DFT results

## Ti4Au2SiN2 (P63/mmc)
DFT-r2SCAN results
bulk modulus: 180 GPa

## triclinic Nb2Mo7RuB10 (P1, No. 1)
DFT-r2SCAN results
bulk modulus: 307 GPa

## triclinic Cr2HfO8 (P-1, No. 2)
r2SCAN+rVV10 results
bulk modulus: 38 GPa

## tetragonal Ta3WNS (P4mm, No. 99)
r2SCAN+rVV10 results
bulk modulus: 218 GPa

## triclinic V2O5·3H2O (P1, No. 1)
DFT-r2SCAN results
bulk modulus: 35 GPa

## tetragonal Mg2HfTe4 (P4_122, No. 91)
r2SCAN+rVV10 results
bulk modulus: 47 GPa

## orthorhombic Sr2FeScO5 (Pmc2_1, No. 26)
r2SCAN+U results
bulk modulus: 120 GPa

## Mn3GaGe4 (P-4n2)
DFT-r2SCAN results
bulk modulus: 71 GPa